When rhombohedral KBi₂ScHfOs₂O₁₂ (R3) is calculated with HSE06 hybrid DFT, the magnetic moment per atom is 0.00 μB/atom.
We ran r2SCAN meta-GGA on Ga2WN4 (P3m1) and found that its magnetic moment per atom is 0.00 μB/atom.
When tetragonal BaSr₂Tc₃O₉ (I4/mmm) is calculated with HSE06 hybrid DFT, the magnetic moment per atom is 0.00 μB/atom.
We ran r2SCAN meta-GGA on Mn3Ni2N (P4132) and found that its magnetic moment per atom is 0.81 μB/atom.
We ran r2SCAN+rVV10 on cubic CuHgSbSe₃ (P2₁3) and found that its magnetic moment per atom is 0.00 μB/atom.
When tetragonal MgMn₃Te₄ (P4/nmm) is calculated with r2SCAN+rVV10, the magnetic moment per atom is 0.00 μB/atom.
When orthorhombic Sr₂Y₂Se₅ (Cmcm) is calculated with r2SCAN meta-GGA, the magnetic moment per atom is 0.00 μB/atom.
When orthorhombic La₃Nb₂Ge₂ (Pmmm) is calculated with r2SCAN meta-GGA, the magnetic moment per atom is 0.14 μB/atom.
We ran r2SCAN+U on trigonal Ta₂MoO₆ (P-31m) and found that its magnetic moment per atom is 0.00 μB/atom.
We ran r2SCAN+U on cubic NiSc₂O₄ (Fd-3m) and found that its magnetic moment per atom is 0.00 μB/atom.
When Zn4BeTe5 (R3m) is calculated with HSE06+D3, the magnetic moment per atom is 0.00 μB/atom.
When monoclinic PtWSe₄ (P2₁/m) is calculated with r2SCAN+rVV10, the magnetic moment per atom is 0.00 μB/atom.